Y2Pd2In, (100) film, about 8 Å thick, with Ge for the outermost Pd by PBEsol+DMFT => largest lasting moment of a d shell in the paramagnet 0.000 μB, largest instantaneous moment of a d shell 0.785 μB, mass enhancement of the quasiparticles 1.002